Simulation summary

1. trigonal Br6 Cs1 In1 U1 (No. 163): r²SCAN+U site moments (U) 1.98 μB